Relaxed structures from a DFT study of these cases:
- a layer of atomic H on the Si-terminated ZrSi2(021) surface; axes c < a < b, 9.8 H atoms/nm²
- subsurface interstitial H under the Si-terminated ZrSi2(021) surface; axes c < a < b
- inward diffusion of H at the Si-terminated ZrSi2(021) surface; axes c < a < b
- outward diffusion of H at the Si-terminated ZrSi2(021) surface; axes c < a < b
- the transition state for diffusion of H into the Si-terminated ZrSi2(021) surface; axes c < a < b

They can include metastable forms, forms that only their symmetry keeps from distorting, and reference structures, such as a clean host or a free molecule. Many lattices were held, and may come from another functional. Learned potentials proposed many of the starting structures, and made any amorphous part.

A slab (6 H, 32 Si and 16 Zr atoms), relaxed in rev-vdW-DF2 with the first 16 atoms held:
54
Lattice="8.4584 0 0 -1.6152 7.2137 0 0 0 25.7" pbc="T T F"
Si 7.926 1.775 5.5
Si 7.119 5.381 5.5
Si 4.59 1.028 5.852
Si 3.782 4.634 5.852
Zr 1.922 0.43 6.544
Zr 1.115 4.037 6.544
Zr 6.049 3.248 6.8
Zr 5.241 6.855 6.8
Si 3.381 2.651 7.493
Si 2.574 6.258 7.493
Si 0.045 1.904 7.844
Si -0.763 5.511 7.844
Si 6.331 1.417 8.789
Si 5.524 5.024 8.789
Si 2.995 0.67 9.141
Si 2.187 4.277 9.141
Zr 0.325 0.074 9.851
Zr -0.483 3.681 9.851
Zr 4.461 2.894 10.14
Zr 3.653 6.501 10.14
Si 1.797 2.3 10.786
Si 0.99 5.907 10.786
Si 6.891 1.546 11.136
Si 6.084 5.153 11.136
Si 4.74 1.061 12.121
Si 3.932 4.668 12.121
Si 1.408 0.31 12.434
Si 0.601 3.917 12.434
Zr 6.373 3.327 13.131
Zr 5.565 6.934 13.131
Zr 2.869 2.537 13.415
Zr 2.062 6.144 13.415
Si 0.207 1.954 14.052
Si -0.601 5.561 14.053
Si 5.323 1.199 14.477
Si 4.515 4.806 14.477
Si 3.181 0.695 15.45
Si 2.374 4.302 15.45
Si 7.472 3.528 15.697
Si 6.664 7.135 15.697
Zr 4.738 2.95 16.494
Zr 3.93 6.557 16.494
Zr 1.244 2.16 16.62
Zr 0.436 5.766 16.62
Si 6.998 1.607 17.205
Si 6.19 5.213 17.205
H 2.005 0.407 17.914
Si 3.619 0.8 17.869
H 1.198 4.013 17.914
Si 2.811 4.407 17.869
H 6.026 2.679 18.081
H 5.218 6.286 18.081
H -0.285 1.775 18.243
H -1.093 5.382 18.243

A slab (6 H, 32 Si and 16 Zr atoms), relaxed in rev-vdW-DF2 with the first 16 atoms held:
54
Lattice="8.4584 0 0 -1.6152 7.2137 0 0 0 25.7" pbc="T T F"
Si 7.926 1.775 5.5
Si 7.119 5.381 5.5
Si 4.59 1.028 5.852
Si 3.782 4.634 5.852
Zr 1.922 0.43 6.544
Zr 1.115 4.037 6.544
Zr 6.049 3.248 6.8
Zr 5.241 6.855 6.8
Si 3.381 2.651 7.493
Si 2.574 6.258 7.493
Si 0.045 1.904 7.844
Si -0.763 5.511 7.844
Si 6.331 1.417 8.789
Si 5.524 5.024 8.789
Si 2.995 0.67 9.141
Si 2.187 4.277 9.141
Zr 0.327 0.075 9.848
Zr -0.482 3.68 9.851
Zr 4.46 2.895 10.138
Zr 3.654 6.499 10.14
Si 1.799 2.297 10.786
Si 0.991 5.909 10.784
Si 6.891 1.547 11.138
Si 6.085 5.153 11.139
Si 4.731 1.064 12.109
Si 3.93 4.665 12.116
Si 1.405 0.313 12.437
Si 0.593 3.921 12.442
Zr 6.368 3.329 13.134
Zr 5.563 6.932 13.127
Zr 2.865 2.54 13.416
Zr 2.068 6.139 13.427
Si 0.201 1.955 14.047
Si -0.6 5.549 14.049
Si 5.3 1.204 14.456
Si 4.504 4.796 14.473
Si 3.152 0.707 15.416
Si 2.346 4.304 15.476
Si 6.633 7.155 15.695
Si 7.421 3.545 15.764
Zr 3.894 6.564 16.432
Zr 4.713 2.918 16.511
Zr 1.21 2.114 16.608
Zr 0.433 5.795 16.614
Si 6.967 1.552 17.245
Si 6.201 5.222 17.17
Si 3.566 0.762 17.829
H 1.922 0.424 17.852
Si 2.928 4.42 17.878
H 5.977 2.641 18.112
H 1.377 4.501 18.223
H -0.299 1.72 18.265
H -1.143 5.469 18.251
H 3.479 5.81 18.443

A slab (6 H, 32 Si and 16 Zr atoms), relaxed in rev-vdW-DF2 with the first 16 atoms held:
54
Lattice="8.4584 0 0 -1.6152 7.2137 0 0 0 25.7" pbc="T T F"
Si 7.926 1.775 5.5
Si 7.119 5.381 5.5
Si 4.59 1.028 5.852
Si 3.782 4.634 5.852
Zr 1.922 0.43 6.544
Zr 1.115 4.037 6.544
Zr 6.049 3.248 6.8
Zr 5.241 6.855 6.8
Si 3.381 2.651 7.493
Si 2.574 6.258 7.493
Si 0.045 1.904 7.844
Si -0.763 5.511 7.844
Si 6.331 1.417 8.789
Si 5.524 5.024 8.789
Si 2.995 0.67 9.141
Si 2.187 4.277 9.141
Zr 0.326 0.074 9.848
Zr -0.48 3.68 9.849
Zr 4.459 2.892 10.147
Zr 3.655 6.5 10.139
Si 1.8 2.297 10.787
Si 0.994 5.908 10.79
Si 6.891 1.544 11.135
Si 6.081 5.151 11.135
Si 4.727 1.055 12.111
Si 3.91 4.671 12.099
Si 1.403 0.316 12.447
Si 0.594 3.918 12.447
Zr 6.37 3.326 13.119
Zr 5.565 6.923 13.129
Zr 2.868 2.545 13.438
Zr 2.06 6.139 13.439
Si 0.204 1.947 14.033
Si -0.602 5.537 14.024
Si 4.482 4.794 14.444
Si 5.32 1.193 14.456
Si 3.157 0.712 15.457
Si 2.329 4.326 15.496
Si 7.409 3.571 15.746
Si 6.582 7.134 15.752
Zr 4.72 2.947 16.371
Zr 3.89 6.548 16.402
Zr 1.23 2.139 16.606
Zr 0.381 5.784 16.666
Si 7.002 1.553 17.16
Si 6.135 5.169 17.196
Si 3.792 0.808 17.865
Si 2.35 4.205 17.935
H 2.196 0.83 18.149
H -0.322 1.85 18.218
H -1.141 5.441 18.216
H 4.271 2.243 18.376
H 1.191 5.229 18.408
H 3.216 4.547 19.118

A slab (6 H, 32 Si and 16 Zr atoms), relaxed in rev-vdW-DF2 with the first 16 atoms held:
54
Lattice="8.4584 0 0 -1.6152 7.2137 0 0 0 25.7" pbc="T T F"
Si 7.926 1.775 5.5
Si 7.119 5.381 5.5
Si 4.59 1.028 5.852
Si 3.782 4.634 5.852
Zr 1.922 0.43 6.544
Zr 1.115 4.037 6.544
Zr 6.049 3.248 6.8
Zr 5.241 6.855 6.8
Si 3.381 2.651 7.493
Si 2.574 6.258 7.493
Si 0.045 1.904 7.844
Si -0.763 5.511 7.844
Si 6.331 1.417 8.789
Si 5.524 5.024 8.789
Si 2.995 0.67 9.141
Si 2.187 4.277 9.141
Zr 0.321 0.074 9.853
Zr -0.485 3.68 9.854
Zr 4.462 2.894 10.138
Zr 3.656 6.502 10.135
Si 1.794 2.303 10.782
Si 0.989 5.907 10.781
Si 6.888 1.546 11.143
Si 6.083 5.152 11.145
Si 4.743 1.061 12.118
Si 3.931 4.669 12.107
Si 1.402 0.309 12.432
Si 0.595 3.915 12.439
Zr 6.374 3.325 13.159
Zr 5.566 6.935 13.154
Zr 2.866 2.536 13.402
Zr 2.056 6.14 13.4
Si 0.213 1.961 14.072
Si -0.597 5.571 14.064
Si 5.306 1.194 14.49
Si 4.483 4.797 14.458
Si 3.151 0.691 15.385
Si 2.358 4.303 15.436
Si 7.492 3.54 15.73
Si 6.674 7.147 15.724
Zr 4.738 2.962 16.501
Zr 3.931 6.54 16.495
Zr 1.292 2.154 16.656
Zr 0.484 5.797 16.664
Si 6.988 1.624 17.218
Si 6.195 5.233 17.206
Si 2.644 4.362 17.792
H 2.035 0.421 17.894
Si 3.66 0.794 17.953
H 5.983 2.686 18.109
H 5.206 6.262 18.107
H -1.094 5.363 18.25
H -0.325 1.777 18.28
H 3.695 0.881 19.461

A slab (6 H, 32 Si and 16 Zr atoms), relaxed in rev-vdW-DF2 with the first 16 atoms held:
54
Lattice="8.4584 0 0 -1.6152 7.2137 0 0 0 25.7" pbc="T T F"
Si 7.926 1.775 5.5
Si 7.119 5.381 5.5
Si 4.59 1.028 5.852
Si 3.782 4.634 5.852
Zr 1.922 0.43 6.544
Zr 1.115 4.037 6.544
Zr 6.049 3.248 6.8
Zr 5.241 6.855 6.8
Si 3.381 2.651 7.493
Si 2.574 6.258 7.493
Si 0.045 1.904 7.844
Si -0.763 5.511 7.844
Si 6.331 1.417 8.789
Si 5.524 5.024 8.789
Si 2.995 0.67 9.141
Si 2.187 4.277 9.141
Zr 0.326 0.074 9.85
Zr -0.482 3.681 9.852
Zr 4.461 2.894 10.14
Zr 3.653 6.502 10.14
Si 1.797 2.299 10.787
Si 0.99 5.907 10.788
Si 6.889 1.547 11.137
Si 6.083 5.154 11.136
Si 4.74 1.061 12.124
Si 3.932 4.668 12.12
Si 1.407 0.312 12.435
Si 0.599 3.922 12.435
Zr 6.373 3.332 13.134
Zr 5.564 6.932 13.132
Zr 2.868 2.54 13.417
Zr 2.064 6.146 13.421
Si 0.204 1.959 14.046
Si -0.599 5.56 14.058
Si 5.328 1.206 14.485
Si 4.514 4.808 14.476
Si 3.185 0.701 15.444
Si 2.371 4.291 15.453
Si 7.476 3.54 15.705
Si 6.641 7.133 15.7
Zr 4.732 2.985 16.517
Zr 3.913 6.569 16.469
Zr 1.236 2.132 16.601
Zr 0.429 5.792 16.64
Si 6.993 1.609 17.197
Si 6.181 5.227 17.211
Si 2.468 4.327 17.829
H 1.994 0.42 17.904
Si 3.61 0.828 17.863
H 6.012 2.694 18.072
H 5.162 6.259 18.085
H -1.103 5.417 18.248
H -0.315 1.79 18.253
H 3.895 3.993 18.37

A slab (6 H, 32 Si and 16 Zr atoms), relaxed in rev-vdW-DF2 with the first 16 atoms held:
54
Lattice="8.4584 0 0 -1.6152 7.2137 0 0 0 25.7" pbc="T T F"
Si 7.926 1.775 5.5
Si 7.119 5.381 5.5
Si 4.59 1.028 5.852
Si 3.782 4.634 5.852
Zr 1.922 0.43 6.544
Zr 1.115 4.037 6.544
Zr 6.049 3.248 6.8
Zr 5.241 6.855 6.8
Si 3.381 2.651 7.493
Si 2.574 6.258 7.493
Si 0.045 1.904 7.844
Si -0.763 5.511 7.844
Si 6.331 1.417 8.789
Si 5.524 5.024 8.789
Si 2.995 0.67 9.141
Si 2.187 4.277 9.141
Zr 0.325 0.073 9.85
Zr -0.483 3.681 9.851
Zr 4.462 2.892 10.14
Zr 3.654 6.502 10.14
Si 1.797 2.3 10.787
Si 0.989 5.906 10.785
Si 6.891 1.545 11.137
Si 6.083 5.154 11.137
Si 4.744 1.062 12.127
Si 3.931 4.666 12.117
Si 1.406 0.31 12.435
Si 0.598 3.917 12.432
Zr 6.373 3.326 13.133
Zr 5.565 6.932 13.136
Zr 2.869 2.536 13.419
Zr 2.059 6.142 13.415
Si -0.604 5.558 14.044
Si 0.21 1.954 14.053
Si 5.326 1.198 14.487
Si 4.506 4.795 14.467
Si 2.35 4.306 15.436
Si 3.195 0.689 15.46
Si 7.471 3.526 15.701
Si 6.659 7.142 15.708
Zr 4.738 2.962 16.5
Zr 3.966 6.519 16.499
Zr 1.256 2.161 16.62
Zr 0.426 5.77 16.605
Si 7.009 1.607 17.207
Si 6.209 5.204 17.221
H 2.056 0.386 17.932
Si 3.682 0.727 17.901
H 2.974 2.916 17.893
Si 2.568 4.527 17.851
H 6.008 2.682 18.08
H 5.232 6.276 18.094
H -1.069 5.367 18.248
H -0.287 1.814 18.253

A slab (6 H, 32 Si and 16 Zr atoms), relaxed in rev-vdW-DF2 with the first 16 atoms held:
54
Lattice="8.4584 0 0 -1.6152 7.2137 0 0 0 25.7" pbc="T T F"
Si 7.926 1.775 5.5
Si 7.119 5.381 5.5
Si 4.59 1.028 5.852
Si 3.782 4.634 5.852
Zr 1.922 0.43 6.544
Zr 1.115 4.037 6.544
Zr 6.049 3.248 6.8
Zr 5.241 6.855 6.8
Si 3.381 2.651 7.493
Si 2.574 6.258 7.493
Si 0.045 1.904 7.844
Si -0.763 5.511 7.844
Si 6.331 1.417 8.789
Si 5.524 5.024 8.789
Si 2.995 0.67 9.141
Si 2.187 4.277 9.141
Zr 0.323 0.073 9.846
Zr -0.486 3.679 9.85
Zr 4.463 2.893 10.136
Zr 3.655 6.503 10.138
Si 1.794 2.298 10.779
Si 0.987 5.908 10.785
Si 6.903 1.543 11.146
Si 6.088 5.158 11.144
Si 4.755 1.066 12.118
Si 3.931 4.666 12.099
Si 1.394 0.309 12.449
Si 0.587 3.916 12.451
Zr 6.374 3.331 13.137
Zr 5.567 6.921 13.162
Zr 2.871 2.536 13.383
Zr 2.068 6.149 13.395
Si 0.207 1.954 14.063
Si -0.606 5.55 14.063
Si 4.473 4.78 14.438
Si 5.32 1.209 14.477
Si 3.17 0.727 15.412
Si 2.335 4.271 15.403
Si 7.429 3.547 15.79
Si 6.608 7.1 15.832
Zr 3.841 6.521 16.415
Zr 4.703 2.964 16.485
Zr 1.234 2.146 16.621
Zr 0.468 5.781 16.594
H 4.897 4.896 17.109
Si 6.964 1.551 17.255
Si 6.471 5.256 17.557
Si 3.634 0.8 17.819
Si 2.56 4.364 17.775
H 2.016 0.435 17.884
H 5.957 2.628 18.096
H -0.331 1.768 18.288
H -0.434 5.392 18.284
H 5.925 5.376 18.95

A slab (6 H, 32 Si and 16 Zr atoms), relaxed in rev-vdW-DF2 with the first 16 atoms held:
54
Lattice="8.4584 0 0 -1.6152 7.2137 0 0 0 25.7" pbc="T T F"
Si 7.926 1.775 5.5
Si 7.119 5.381 5.5
Si 4.59 1.028 5.852
Si 3.782 4.634 5.852
Zr 1.922 0.43 6.544
Zr 1.115 4.037 6.544
Zr 6.049 3.248 6.8
Zr 5.241 6.855 6.8
Si 3.381 2.651 7.493
Si 2.574 6.258 7.493
Si 0.045 1.904 7.844
Si -0.763 5.511 7.844
Si 6.331 1.417 8.789
Si 5.524 5.024 8.789
Si 2.995 0.67 9.141
Si 2.187 4.277 9.141
Zr 0.323 0.074 9.848
Zr -0.484 3.681 9.848
Zr 4.462 2.891 10.143
Zr 3.653 6.503 10.144
Si 1.795 2.299 10.783
Si 0.985 5.906 10.782
Si 6.896 1.548 11.138
Si 6.086 5.155 11.137
Si 4.76 1.064 12.135
Si 3.943 4.668 12.122
Si 1.397 0.306 12.431
Si 0.593 3.913 12.429
Zr 6.377 3.329 13.139
Zr 5.569 6.932 13.14
Zr 2.866 2.531 13.401
Zr 2.057 6.139 13.401
Si 0.208 1.953 14.069
Si -0.604 5.557 14.053
Si 5.362 1.211 14.507
Si 4.508 4.8 14.483
Si 2.376 4.23 15.449
H 1.984 6.3 15.418
Si 3.192 0.788 15.47
Si 7.477 3.526 15.725
Si 6.664 7.134 15.714
Zr 4.76 2.978 16.515
Zr 3.963 6.53 16.547
Zr 1.24 2.139 16.646
Zr 0.449 5.764 16.612
Si 7.001 1.609 17.246
Si 6.217 5.212 17.227
Si 2.613 4.369 17.816
H 2.023 0.427 17.942
Si 3.64 0.807 17.901
H 6.019 2.686 18.113
H 5.238 6.302 18.113
H -0.295 1.793 18.289
H -1.069 5.353 18.266

A slab (6 H, 32 Si and 16 Zr atoms), relaxed in rev-vdW-DF2 with the first 16 atoms held:
54
Lattice="8.4584 0 0 -1.6152 7.2137 0 0 0 25.7" pbc="T T F"
Si 7.926 1.775 5.5
Si 7.119 5.381 5.5
Si 4.59 1.028 5.852
Si 3.782 4.634 5.852
Zr 1.922 0.43 6.544
Zr 1.115 4.037 6.544
Zr 6.049 3.248 6.8
Zr 5.241 6.855 6.8
Si 3.381 2.651 7.493
Si 2.574 6.258 7.493
Si 0.045 1.904 7.844
Si -0.763 5.511 7.844
Si 6.331 1.417 8.789
Si 5.524 5.024 8.789
Si 2.995 0.67 9.141
Si 2.187 4.277 9.141
Zr 0.323 0.073 9.851
Zr -0.485 3.681 9.852
Zr 4.459 2.893 10.142
Zr 3.653 6.501 10.14
Si 1.794 2.301 10.785
Si 0.987 5.907 10.782
Si 6.889 1.548 11.135
Si 6.083 5.15 11.134
Si 4.74 1.055 12.118
Si 3.936 4.671 12.125
Si 1.411 0.31 12.434
Si 0.601 3.915 12.435
Zr 6.378 3.331 13.146
Zr 5.593 6.94 13.127
Zr 2.856 2.537 13.406
Zr 2.054 6.142 13.407
Si 0.215 1.956 14.073
Si -0.593 5.564 14.067
Si 5.366 1.082 14.508
H 4.889 2.736 14.479
Si 4.502 4.876 14.489
Si 2.367 4.302 15.442
Si 3.179 0.682 15.459
Si 7.495 3.54 15.724
Si 6.676 7.133 15.723
Zr 4.74 2.988 16.508
Zr 1.262 2.156 16.631
Zr 0.453 5.773 16.632
Zr 3.936 6.535 16.565
Si 7.016 1.613 17.23
Si 6.211 5.216 17.245
Si 2.607 4.362 17.813
H 2.011 0.42 17.926
Si 3.626 0.817 17.88
H 6.035 2.681 18.085
H 5.242 6.275 18.13
H -0.277 1.817 18.27
H -1.069 5.354 18.277

A slab (6 H, 32 Si and 16 Zr atoms), relaxed in rev-vdW-DF2 with the first 16 atoms held:
54
Lattice="8.4584 0 0 -1.6152 7.2137 0 0 0 25.7" pbc="T T F"
Si 7.926 1.775 5.5
Si 7.119 5.381 5.5
Si 4.59 1.028 5.852
Si 3.782 4.634 5.852
Zr 1.922 0.43 6.544
Zr 1.115 4.037 6.544
Zr 6.049 3.248 6.8
Zr 5.241 6.855 6.8
Si 3.381 2.651 7.493
Si 2.574 6.258 7.493
Si 0.045 1.904 7.844
Si -0.763 5.511 7.844
Si 6.331 1.417 8.789
Si 5.524 5.024 8.789
Si 2.995 0.67 9.141
Si 2.187 4.277 9.141
Zr -0.482 3.677 9.837
Zr 0.324 0.077 9.851
Zr 4.453 2.897 10.153
Zr 3.649 6.495 10.151
Si 1.794 2.28 10.773
Si 0.981 5.921 10.77
Si 6.882 1.544 11.139
Si 6.119 5.158 11.136
Si 4.749 1.06 12.139
Si 4.021 4.689 12.148
Si 1.408 0.307 12.443
Si 0.458 3.872 12.381
H 2.025 4.241 12.712
Zr 5.587 6.937 13.147
Zr 6.366 3.32 13.158
Zr 2.877 2.537 13.419
Zr 2.068 6.146 13.416
Si 0.215 1.95 14.076
Si -0.595 5.565 14.072
Si 5.339 1.191 14.51
Si 4.539 4.811 14.509
Si 3.209 0.692 15.467
Si 2.406 4.304 15.473
Si 7.49 3.528 15.736
Si 6.678 7.131 15.742
Zr 4.758 2.964 16.522
Zr 3.959 6.53 16.542
Zr 1.272 2.155 16.633
Zr 0.464 5.762 16.628
Si 7.021 1.61 17.239
Si 6.218 5.206 17.248
Si 2.623 4.359 17.831
H 2.031 0.408 17.924
Si 3.646 0.799 17.881
H 6.035 2.683 18.111
H 5.241 6.277 18.126
H -0.269 1.796 18.277
H -1.058 5.353 18.276

A slab (6 H, 32 Si and 16 Zr atoms), relaxed in rev-vdW-DF2 with the first 16 atoms held:
54
Lattice="8.4584 0 0 -1.6152 7.2137 0 0 0 25.7" pbc="T T F"
Si 7.926 1.775 5.5
Si 7.119 5.381 5.5
Si 4.59 1.028 5.852
Si 3.782 4.634 5.852
Zr 1.922 0.43 6.544
Zr 1.115 4.037 6.544
Zr 6.049 3.248 6.8
Zr 5.241 6.855 6.8
Si 3.381 2.651 7.493
Si 2.574 6.258 7.493
Si 0.045 1.904 7.844
Si -0.763 5.511 7.844
Si 6.331 1.417 8.789
Si 5.524 5.024 8.789
Si 2.995 0.67 9.141
Si 2.187 4.277 9.141
Zr 0.325 0.072 9.854
Zr -0.481 3.683 9.855
Zr 4.459 2.887 10.14
Zr 3.65 6.506 10.138
Si 1.796 2.3 10.782
Si 0.991 5.908 10.784
Si 6.898 1.546 11.141
Si 6.065 5.147 11.125
Si 4.759 1.071 12.135
Si 3.918 4.659 12.101
Si 1.408 0.312 12.438
Si 0.6 3.918 12.44
Zr 6.379 3.323 13.151
Zr 5.57 6.935 13.155
Zr 2.858 2.534 13.42
Zr 2.084 6.151 13.396
H 6.433 5.222 13.861
Si 0.211 1.959 14.082
Si -0.456 5.61 14.136
Si 5.332 1.197 14.501
Si 4.427 4.783 14.466
Si 3.198 0.687 15.461
Si 2.324 4.293 15.452
Si 7.49 3.515 15.757
Si 6.667 7.154 15.758
Zr 4.74 2.976 16.493
Zr 3.942 6.521 16.522
Zr 1.265 2.146 16.65
Zr 0.443 5.773 16.666
Si 6.991 1.609 17.25
Si 6.193 5.206 17.243
Si 2.617 4.358 17.812
H 2.03 0.419 17.941
Si 3.652 0.807 17.87
H 5.998 2.688 18.102
H 5.205 6.266 18.122
H -0.314 1.789 18.3
H -1.101 5.348 18.292

A slab (6 H, 32 Si and 16 Zr atoms), relaxed in rev-vdW-DF2 with the first 16 atoms held:
54
Lattice="8.4584 0 0 -1.6152 7.2137 0 0 0 25.7" pbc="T T F"
Si 7.926 1.775 5.5
Si 7.119 5.381 5.5
Si 4.59 1.028 5.852
Si 3.782 4.634 5.852
Zr 1.922 0.43 6.544
Zr 1.115 4.037 6.544
Zr 6.049 3.248 6.8
Zr 5.241 6.855 6.8
Si 3.381 2.651 7.493
Si 2.574 6.258 7.493
Si 0.045 1.904 7.844
Si -0.763 5.511 7.844
Si 6.331 1.417 8.789
Si 5.524 5.024 8.789
Si 2.995 0.67 9.141
Si 2.187 4.277 9.141
Zr 0.325 0.07 9.862
Zr -0.481 3.686 9.862
Zr 4.46 2.89 10.147
Zr 3.651 6.505 10.147
Si 1.802 2.302 10.789
Si 0.991 5.908 10.791
Si 6.9 1.548 11.145
Si 6.04 5.141 11.104
Si 4.767 1.071 12.146
Si 3.92 4.66 12.12
Si 1.431 0.334 12.439
Si 0.631 3.904 12.439
H 6.834 5.319 13.015
Zr 6.392 3.328 13.148
Zr 5.586 6.937 13.149
Zr 2.872 2.535 13.43
Zr 2.077 6.15 13.409
Si 0.22 1.959 14.081
Si -0.467 5.602 14.164
Si 5.344 1.198 14.513
Si 4.486 4.797 14.481
Si 3.207 0.688 15.473
Si 2.36 4.302 15.455
Si 7.488 3.534 15.743
Si 6.673 7.13 15.743
Zr 4.747 2.972 16.512
Zr 3.947 6.528 16.538
Zr 1.268 2.148 16.64
Zr 0.463 5.77 16.684
Si 7.002 1.609 17.241
Si 6.203 5.206 17.263
Si 2.623 4.352 17.818
H 2.031 0.426 17.944
Si 3.655 0.811 17.884
H 6.026 2.686 18.107
H 5.223 6.277 18.129
H -0.288 1.798 18.276
H -1.093 5.347 18.311

A slab (6 H, 32 Si and 16 Zr atoms), relaxed in rev-vdW-DF2 with the first 16 atoms held:
54
Lattice="8.4584 0 0 -1.6152 7.2137 0 0 0 25.7" pbc="T T F"
Si 7.926 1.775 5.5
Si 7.119 5.381 5.5
Si 4.59 1.028 5.852
Si 3.782 4.634 5.852
Zr 1.922 0.43 6.544
Zr 1.115 4.037 6.544
Zr 6.049 3.248 6.8
Zr 5.241 6.855 6.8
Si 3.381 2.651 7.493
Si 2.574 6.258 7.493
Si 0.045 1.904 7.844
Si -0.763 5.511 7.844
Si 6.331 1.417 8.789
Si 5.524 5.024 8.789
Si 2.995 0.67 9.141
Si 2.187 4.277 9.141
Zr 0.319 0.068 9.864
Zr -0.486 3.68 9.851
Zr 4.474 2.879 10.149
Zr 3.651 6.488 10.15
Si 1.853 2.418 10.764
Si 0.985 5.908 10.807
Si 6.849 1.518 11.137
Si 6.082 5.132 11.15
H 0.805 1.198 11.362
Si 3.944 4.64 12.14
Si 4.735 1.026 12.15
Si 0.595 3.879 12.452
Si 1.418 0.182 12.598
Zr 6.377 3.286 13.149
Zr 5.558 6.888 13.165
Zr 2.868 2.507 13.441
Zr 2.065 6.092 13.436
Si 0.203 1.913 14.085
Si -0.618 5.47 14.119
Si 5.329 1.159 14.517
Si 4.505 4.757 14.498
Si 3.197 0.65 15.477
Si 2.364 4.254 15.463
Si 6.656 7.083 15.745
Si 7.47 3.476 15.753
Zr 4.735 2.928 16.519
Zr 3.931 6.48 16.545
Zr 1.258 2.105 16.647
Zr 0.447 5.725 16.654
Si 6.992 1.556 17.25
Si 6.19 5.16 17.262
Si 2.601 4.312 17.826
H 2.013 0.37 17.938
Si 3.631 0.762 17.892
H 6.013 2.634 18.112
H 5.213 6.233 18.132
H -0.301 1.748 18.287
H -1.09 5.306 18.292

A slab (6 H, 32 Si and 16 Zr atoms), relaxed in rev-vdW-DF2 with the first 16 atoms held:
54
Lattice="8.4584 0 0 -1.6152 7.2137 0 0 0 25.7" pbc="T T F"
Si 7.926 1.775 5.5
Si 7.119 5.381 5.5
Si 4.59 1.028 5.852
Si 3.782 4.634 5.852
Zr 1.922 0.43 6.544
Zr 1.115 4.037 6.544
Zr 6.049 3.248 6.8
Zr 5.241 6.855 6.8
Si 3.381 2.651 7.493
Si 2.574 6.258 7.493
Si 0.045 1.904 7.844
Si -0.763 5.511 7.844
Si 6.331 1.417 8.789
Si 5.524 5.024 8.789
Si 2.995 0.67 9.141
Si 2.187 4.277 9.141
Zr 0.321 0.072 9.854
Zr -0.484 3.68 9.853
Zr 4.461 2.89 10.138
Zr 3.652 6.502 10.137
Si 1.793 2.295 10.784
Si 0.988 5.906 10.784
Si 6.887 1.547 11.141
Si 6.082 5.15 11.14
Si 4.739 1.061 12.117
Si 3.915 4.663 12.099
Si 1.41 0.307 12.436
Si 0.601 3.917 12.429
Zr 6.383 3.332 13.146
Zr 5.571 6.924 13.147
Zr 2.858 2.525 13.412
Zr 2.057 6.142 13.41
Si 0.21 1.956 14.074
Si -0.571 5.545 14.064
Si 4.458 4.744 14.437
Si 5.294 1.21 14.472
H 5.431 6.472 15.095
Si 2.35 4.294 15.438
Si 3.194 0.691 15.468
Si 7.49 3.534 15.731
Si 6.795 7.168 15.773
Zr 4.752 2.982 16.497
Zr 3.949 6.521 16.521
Zr 1.278 2.167 16.647
Zr 0.467 5.763 16.645
Si 7.011 1.613 17.231
Si 6.212 5.193 17.285
Si 2.635 4.369 17.805
H 2.048 0.428 17.934
Si 3.67 0.815 17.884
H 6.015 2.681 18.095
H 5.226 6.27 18.132
H -0.301 1.781 18.288
H -1.07 5.353 18.308

A slab (6 H, 32 Si and 16 Zr atoms), relaxed in rev-vdW-DF2 with the first 16 atoms held:
54
Lattice="8.4584 0 0 -1.6152 7.2137 0 0 0 25.7" pbc="T T F"
Si 7.926 1.775 5.5
Si 7.119 5.381 5.5
Si 4.59 1.028 5.852
Si 3.782 4.634 5.852
Zr 1.922 0.43 6.544
Zr 1.115 4.037 6.544
Zr 6.049 3.248 6.8
Zr 5.241 6.855 6.8
Si 3.381 2.651 7.493
Si 2.574 6.258 7.493
Si 0.045 1.904 7.844
Si -0.763 5.511 7.844
Si 6.331 1.417 8.789
Si 5.524 5.024 8.789
Si 2.995 0.67 9.141
Si 2.187 4.277 9.141
Zr 0.322 0.072 9.849
Zr -0.485 3.68 9.849
Zr 4.462 2.893 10.142
Zr 3.655 6.503 10.141
Si 1.795 2.295 10.797
Si 0.985 5.906 10.793
Si 6.89 1.545 11.137
Si 6.079 5.151 11.135
Si 4.751 1.061 12.138
Si 3.925 4.669 12.112
Si 1.409 0.309 12.43
Si 0.599 3.922 12.425
Zr 6.372 3.329 13.129
Zr 5.572 6.93 13.128
Zr 2.861 2.538 13.413
Zr 2.062 6.141 13.414
Si 0.183 1.946 14.092
Si -0.607 5.543 14.098
Si 5.359 1.204 14.503
Si 4.505 4.808 14.456
Si 3.203 0.72 15.439
Si 2.374 4.302 15.438
Si 7.5 3.585 15.671
Si 6.699 7.141 15.681
Zr 4.774 2.992 16.476
Zr 3.965 6.548 16.525
Zr 0.493 5.797 16.639
Zr 1.26 2.169 16.656
Si 6.228 5.217 17.181
Si 3.647 0.835 17.83
Si 2.655 4.366 17.787
H 2.021 0.483 17.941
Si 6.673 1.463 18.042
H -0.273 1.947 18.131
H 5.998 2.937 18.141
H 5.265 6.304 18.06
H -1.075 5.365 18.235
H 6.537 1.195 19.518

A slab (6 H, 32 Si and 16 Zr atoms), relaxed in rev-vdW-DF2 with the first 16 atoms held:
54
Lattice="8.4584 0 0 -1.6152 7.2137 0 0 0 25.7" pbc="T T F"
Si 7.926 1.775 5.5
Si 7.119 5.381 5.5
Si 4.59 1.028 5.852
Si 3.782 4.634 5.852
Zr 1.922 0.43 6.544
Zr 1.115 4.037 6.544
Zr 6.049 3.248 6.8
Zr 5.241 6.855 6.8
Si 3.381 2.651 7.493
Si 2.574 6.258 7.493
Si 0.045 1.904 7.844
Si -0.763 5.511 7.844
Si 6.331 1.417 8.789
Si 5.524 5.024 8.789
Si 2.995 0.67 9.141
Si 2.187 4.277 9.141
Zr -0.49 3.679 9.831
Zr 0.328 0.076 9.86
Zr 4.455 2.895 10.147
Zr 3.651 6.499 10.145
Si 1.796 2.3 10.792
Si 0.99 5.904 10.791
Si 6.882 1.545 11.138
Si 6.091 5.154 11.137
Si 4.748 1.063 12.136
Si 3.974 4.677 12.142
Si 1.406 0.307 12.443
Si 0.474 3.88 12.362
Zr 5.574 6.937 13.146
Zr 6.379 3.325 13.158
Zr 2.868 2.538 13.432
Zr 2.063 6.147 13.426
H 1.622 4.157 13.508
Si 0.197 1.925 14.084
Si -0.62 5.581 14.079
Si 5.336 1.195 14.508
Si 4.536 4.811 14.501
Si 3.205 0.694 15.465
Si 2.424 4.311 15.511
Si 7.489 3.527 15.732
Si 6.671 7.135 15.74
Zr 4.753 2.968 16.52
Zr 3.953 6.534 16.54
Zr 1.271 2.161 16.631
Zr 0.461 5.767 16.626
Si 7.012 1.612 17.244
Si 6.214 5.205 17.249
H 2.029 0.41 17.917
Si 3.644 0.804 17.882
Si 2.623 4.365 17.864
H 6.031 2.679 18.113
H 5.248 6.278 18.121
H -0.276 1.802 18.275
H -1.059 5.351 18.271
